Task: estimate the DFT-r2SCAN result for Y3Rh4B4C3 (space group I4/mmm).
Answer: CIELAB lightness 74, CIELAB a* 1, yellowness (b*) 1 and C* (CIELAB color) 1

Q: What does DFT-r2SCAN give for Mo2Ru3Ga (space group P4/mmm)?
A: The CIELAB lightness is 83, the CIELAB a* is 0.00, the yellowness (b*) is 2 and the C* (CIELAB color) is 2.

Task: estimate the DFT-r2SCAN result for NbPd6Sn (space group P4/mmm).
Answer: CIELAB lightness 84, CIELAB a* -4, yellowness (b*) 3 and C* (CIELAB color) 5

Q: What does DFT-r2SCAN give for Ba4CdIn (space group P4/mmm)?
A: The CIELAB lightness is 77, the CIELAB a* is 3, the yellowness (b*) is 11 and the C* (CIELAB color) is 12.

Q: What does DFT-r2SCAN give for LiLa2Ni4Si3 (space group P-4m2)?
A: The CIELAB lightness is 76, the CIELAB a* is 5, the yellowness (b*) is 6 and the C* (CIELAB color) is 8.

Task: estimate the DFT-r2SCAN result for Ti4NbRu5 (space group P4/mmm).
Answer: CIELAB lightness 81, CIELAB a* 0.00, yellowness (b*) -4 and C* (CIELAB color) 4

Q: What does DFT-r2SCAN give for Sr2NiPt3Sn4 (space group P-4m2)?
A: The CIELAB lightness is 81, the CIELAB a* is 0.00, the yellowness (b*) is 6 and the C* (CIELAB color) is 6.

Task: estimate the DFT-r2SCAN result for Ta2Nb4Mo (space group P-1).
Answer: CIELAB lightness 79, CIELAB a* 1, yellowness (b*) 1 and C* (CIELAB color) 1

Q: What does DFT-r2SCAN give for RuPt4 (space group R-3m)?
A: The CIELAB lightness is 91, the CIELAB a* is 0.00, the yellowness (b*) is 3 and the C* (CIELAB color) is 3.

Q: What does DFT-r2SCAN give for Mg2ZrRh3 (space group P4/mmm)?
A: The CIELAB lightness is 76, the CIELAB a* is 2, the yellowness (b*) is 5 and the C* (CIELAB color) is 5.

Q: What does DFT-r2SCAN give for La2IrPt3Si4 (space group P-4m2)?
A: The CIELAB lightness is 73, the CIELAB a* is 2, the yellowness (b*) is 2 and the C* (CIELAB color) is 3.

Q: What does DFT-r2SCAN give for Rh8Pt2Sn (space group C2/m)?
A: The CIELAB lightness is 90, the CIELAB a* is 0.00, the yellowness (b*) is 4 and the C* (CIELAB color) is 4.

Q: What does DFT-r2SCAN give for Pt3In2Sb (space group Cmcm)?
A: The CIELAB lightness is 80, the CIELAB a* is 2, the yellowness (b*) is 6 and the C* (CIELAB color) is 6.

Task: estimate the DFT-r2SCAN result for Ba2ZnSn (space group P21/m).
Answer: CIELAB lightness 71, CIELAB a* -2, yellowness (b*) -1 and C* (CIELAB color) 2

Task: estimate the DFT-r2SCAN result for Ag8Zn4In (space group C2/m).
Answer: CIELAB lightness 89, CIELAB a* 0.00, yellowness (b*) 3 and C* (CIELAB color) 3

Task: estimate the DFT-r2SCAN result for BaIr6In12 (space group R-3m).
Answer: CIELAB lightness 77, CIELAB a* -1, yellowness (b*) 5 and C* (CIELAB color) 5

Q: What does DFT-r2SCAN give for InGa2 (space group P63/mmc)?
A: The CIELAB lightness is 97, the CIELAB a* is 0.00, the yellowness (b*) is 0.00 and the C* (CIELAB color) is 0.00.

Task: estimate the r2SCAN+rVV10 result for TiNbTe4 (space group P2/m).
Answer: CIELAB lightness 65, CIELAB a* -2, yellowness (b*) -1 and C* (CIELAB color) 2

Task: estimate the DFT-r2SCAN result for VRhGe (space group P4/nmm).
Answer: CIELAB lightness 80, CIELAB a* 2, yellowness (b*) 4 and C* (CIELAB color) 4

Task: estimate the DFT-r2SCAN result for Cs2Rb4Au2O (space group I4/mmm).
Answer: CIELAB lightness 26, CIELAB a* -14, yellowness (b*) -17 and C* (CIELAB color) 22

Task: estimate the DFT-r2SCAN result for MgIr3B (space group P-62m).
Answer: CIELAB lightness 80, CIELAB a* -2, yellowness (b*) -1 and C* (CIELAB color) 2

Q: What does DFT-r2SCAN give for Sc2Mn3Si (space group P63/mmc)?
A: The CIELAB lightness is 76, the CIELAB a* is 2, the yellowness (b*) is 2 and the C* (CIELAB color) is 3.

Q: What does r2SCAN+rVV10 give for LiTi3S6 (space group P-3m1)?
A: The CIELAB lightness is 68, the CIELAB a* is 2, the yellowness (b*) is 13 and the C* (CIELAB color) is 13.

Q: What does DFT-r2SCAN give for CaZn2Ge2 (space group P4/nmm)?
A: The CIELAB lightness is 76, the CIELAB a* is 0.00, the yellowness (b*) is -7 and the C* (CIELAB color) is 7.